Simulation summary

r2SCAN meta-GGA predicts that an interstitial Cr atom in cubic ordered Ga0.25Al0.75P (P-43m) (ordered phase of the alloy) has a d_NN(Cr–P) at q = +2 of 2.38 Å.